{"formula": "Na6OS2", "sg": "P-3m1", "xc": "r2SCAN+D4", "theoretical band gap Eg [eV]": 2.48}